Calculated properties

transition-state theory on HSE06-D3(BJ)//r²SCAN+rVV10 with a ωB97M-V cluster correction predicts that the etch step (*Ge)2(*GeH)GeH + H2O(g) + NH3(g) → (*Ge)2(*GeH)Ge(OH) + H2(g) + NH3(g) (H2O replacing H, with NH3 as the proton's relay) on Ge(100)-(2×1):H with one H per dimer atom (periodic slab with a lateral area of 1.28 nm²) (remark: r2SCAN+rVV10 missed its lab check on barriers) has a log10 of the rate constant of crossing the barrier in s⁻¹ (from the adsorbed state, 25 °C) of -17.7, a log10 of the rate constant of crossing the barrier in s⁻¹ (from the adsorbed state, 250 °C) of -5.7 and a log10 of the rate constant of crossing the barrier in s⁻¹ (from the adsorbed state, 600 °C) of 0.7.
r²SCAN+rVV10 gives the reaction H* + H* → H2(g) (recombinative desorption) at neighbouring atoms of two dimers in one row (Si-H and Si-H) on otherwise clean Si(001)-2×1 in which the first atom's dimer partner is one C atom (2.36 nm² slab cell) (remark: this method missed its lab check on barriers) an activation barrier of 2.17 eV and a reverse barrier (from the adsorbed products) of 0.43 eV.
ωB97M-V//ωB97X-D3(BJ) gives the gas-phase dissociation InH3(CO)⁻ → InH2(CO)⁻ + H (remark: not checked against measurements) a dissociation energy at 0 K of 2.27 eV.
r²SCAN-D4//ωB97X-D3(BJ) gives gaseous AlHF2 (name: difluorohydridoaluminium) (remark: not checked against measurements) an adiabatic electron affinity of 0.66 eV and an anion vertical detachment energy of 1.60 eV.
r²SCAN on HSE06 geometries gives a N–Si defect pair (NO–SiGa) in ZnGaInO4 (space group P2/m) (Ga and Zn ordered in rows, charge +1, spin 1/2, on the O site with 2 Ga and 2 Zn at a mean 2.03 Å, about C1 symmetry, nucleus: N with 1 Si at 1.76 Å, 1 Ga at 1.99 Å and 1 Zn at 2.04 Å, part of the defect and with the most spin) (remark: in a test radical the isotropic part was over 25% off the all-electron value) an isotropic ¹⁴N hyperfine coupling a of 58.6 MHz and an axial ¹⁴N hyperfine coupling b (A∥ = a + 2b) of 38.3 MHz.
rev-vdW-DF2 gives a parallel-oriented BN bilayer during a lateral shift of its top layer from Ab Bc to Ab Ca stacking (out-of-plane pressure of 4 GPa, stacking labeled bottom to top, anions in uppercase) (remark: not checked against measurements; sensitive to the choice of valence shells) a sliding barrier of 8.98 meV per unit cell, a sliding barrier per area of 1.648 meV/Å² and a peak interlayer shear stress of 565 MPa.
r²SCAN+rVV10 predicts that a C atom (in C13H17Hf; bonded to 3 H and Hf) of the adsorbed product of the step O-H* + Hf(MeCp)2Me(OMe) → O-Hf(MeCp)2Me* + MeOH on hydroxylated (-111) surface of monoclinic HfO2 with 2.3 terminal and 2.3 bridging OH groups per nm² (surface coverage 0.76 nm⁻²) (remark: the product may have lower forms) has a shortest bond length C-H of 1.09 Å, a longest bond length C-H of 1.10 Å, a bond length C-Hf of 2.27 Å and a height above the adsorbate-free surface's top heavy atom of 1.2 Å.
HSE06-D3(BJ)//r²SCAN+rVV10 predicts that the reaction Sn(NMe2)2* + 2 F* → Sn vacancy + SnF2(NMe2)2(g) at a top Sn atom (originally bonded to 6 F) on (001)-oriented SnF4 surface (lateral cell area of 1.65 nm²) (remark: not checked against measurements; a state may be metastable) has a desorption energy of the etch product of 4.30 eV.
RPBE//rev-vdW-DF2 gives CoP3 (space group Im-3) (remark: not checked against measurements) a harmonic free energy of formation at 200 °C (from solid Co and black phosphorus) of -0.459 eV/atom, a harmonic free energy of formation at 300 °C (from solid Co and black phosphorus) of -0.452 eV/atom and a harmonic free energy of formation at 400 °C (from solid Co and black phosphorus) of -0.444 eV/atom.
r²SCAN+rVV10 on rescaled rev-vdW-DF2 geometries gives a single As-for-Si substitution 0.6 Å under the mixed Co–Si termination of CoSi(100) (remark: the same calculation in rev-vdW-DF2 missed its lab check on pure metals; the slab may have a lower magnetic state) a segregation energy (from the like site 4.4 Å deep, negative if this site is favored) of -0.93 eV.
ωB97M-V without VV10//ωB97X-D3(BJ) predicts that gaseous HfF4(NCMe) (name: (acetonitrile)tetrafluorohafnium) has a dipole moment of 9.03 D.
CCSD(T)//PBE0-D3(BJ) gives the gas-phase reaction Rh(MeCp)(cod) + NH3 → Rh(NH2)(cod) + MeCpH (cod: 1,5-cyclooctadiene) (remark: not checked against measurements; the saddle lies below the separated products; the barrier from the reactants' complex may be much higher) an activation enthalpy at 298 K (one step, from separated reactants) of 155.1 kJ/mol.
hybrid DFT (HSE06) gives zinc substituting for aluminum near the interface of amorphous Al2O3 on amorphous InGaZn4O7 (5.2 Å from interface 1 in a-Al2O3, coordinated by 4 O) (remark: one site in one model; the glass itself may hold the carrier; this method missed its lab check; includes rebonding) a mass-weighted displacement ΔQ between the charge states (+1/-1) of 9.0 amu^½ Å.
r²SCAN+rVV10 gives the reaction Ru(chd)(CO)3 → Ru(chd)(CO)2* + CO (Ru(chd)(CO)3 = tricarbonyl(1,3-cyclohexadiene)ruthenium) at a full inhibitor layer of butylphosphonic acid (bound by BuPO3H2 + OH* → PC4H10O3* + H2O; 3.4 per nm²), less one molecule per cell, on amorphous SiO2 with 4.1 OH per nm² (1.45 nm² cell) (remark: not checked against measurements; one patch of a glass that a learned potential made; the slab has a lower form) a reaction energy (from the separated reactants to the adsorbed products) of 1.14 eV and a reaction energy (from the separated reactants to the separated products) of 1.31 eV.
r²SCAN+rVV10 predicts that gadolinium- and titanium-doped Pca2_1 ZrO2 with the two dopants on 6.25% and 3.12% of the cation sites respectively and 1.56% of the O sites vacant for charge compensation (unstressed, disorder represented by a single Zr29Gd2TiO63 quasirandom cell) has an effective coordination number of Gd of 6.8, a mean bond length of Gd of 2.305 Å, an effective coordination number of Zr of 6.6, a mean bond length of Zr of 2.144 Å, an effective coordination number of Ti of 5.6 and a mean bond length of Ti of 1.986 Å.
rev-vdW-DF2 predicts that Al(acac)Cl adsorbed on Al/Sc-terminated Al3Sc(111) (acac: acetylacetonate) (remark: some starts fell apart, so it may be short-lived) has a shortest bond from adsorbate Al to surface Al of 2.54 Å, a shortest bond from adsorbate Al to surface Sc of 3.10 Å, a shortest bond from adsorbate Cl to surface Sc of 2.78 Å, a longest C-C bond length within the adsorbate of 1.50 Å, a Al-O bond length within the adsorbate of 1.82 Å and a C-O bond length within the adsorbate of 1.31 Å.
ωB97M-V//ωB97X-D3(BJ) predicts that the gas-phase dissociation PMe2(NHtBu)⁺ → PMe(NHtBu) + CH3⁺ (remark: not checked against measurements) has a dissociation energy at 0 K of 5.50 eV.
harmonic transition-state theory on RPBE//rev-vdW-DF2 predicts that the loss of one I atom from adsorbed CH3I to the Ni/Si-terminated NiSi(111) surface, leaving CH3* and I* has a log10 of the forward rate constant in s⁻¹ (200 °C) of 4.5, a log10 of the forward rate constant in s⁻¹ (300 °C) of 5.9, a log10 of the forward rate constant in s⁻¹ (400 °C) of 6.9, a log10 of the backward rate constant in s⁻¹ (300 °C, per site at unit coverages) of -12.2 and a log10 of the reaction probability per collision from the gas (300 °C) of -9.2.
PBE0-D3(BJ)/SMD//B3LYP-D4 predicts that the splitting of the Si–O linkage of Si(OSiH3)2(NH2)-OSiH3 (a molecular model of silicon oxynitride) by a molecule of HF in aqueous media (microsolvated by 3 extra waters, 1 mol/L etchant, associative route, not the most favorable path found) (remark: this method missed its lab check; the vibrations don't confirm a saddle) has a Gibbs energy barrier at 25 °C (largest rise from the reactants or any minimum reached first) of 41.5 kJ/mol.
ωB97M-V//ωB97X-D3(BJ) gives the gas-phase ion-pair formation e⁻ + IrCp(CO)(PF3) → Ir(CO)(PF3)⁺ + Cp⁻ + e⁻ (remark: not checked against measurements) a thermochemical threshold energy at 0 K of 10.64 eV.
r²SCAN+rVV10 gives MeSH adsorbed on bare anatase TiO2(101) (associative (non-dissociative) adsorption at 0.86 nm⁻²) a net Bader charge on the adsorbate of 0.11 e and a vacuum level shift on adsorption of -0.55 eV.
HSE06 on r²SCAN geometries gives an O atom (bonded to 3 In at 2.03 to 2.11 Å) in amorphous In2O3 (defect-free, quenched sample 4) (remark: such values missed their lab check; a learned potential made the glass) a quadrupole coupling C_Q of ¹⁷O of 3.18 MHz.
r²SCAN+rVV10//rev-vdW-DF2 predicts that the reaction Rh(acac)(cod)* → Rh(cyclo[CH2CH2CHCHCH2CHCHCH])(acac)* + H* on Rh(111) precovered with 2.5 CH3 per nm² (1.57 nm² cell, acac: acetylacetonate, cod: 1,5-cyclooctadiene) (remark: the same calculation in rev-vdW-DF2 missed its lab check on clean surfaces' barriers; the search may have missed a lower arrangement of the layer; any barrier to entering the layer is left out; the slab's lower magnetic state isn't used) has an energy of the transition state relative to the gas-phase reactant of -2.12 eV.
rev-vdW-DF2 with HSE06 band edges predicts that Ge replacing As (GeAs) in ordered In0.75Al0.25As (space group P-43m) (ordered compound, μi set to the pure elements) (remark: not checked against measurements) has a formation energy with Fermi level in mid gap of 1.31 eV and a most stable charge with Fermi level in mid gap of -1 e.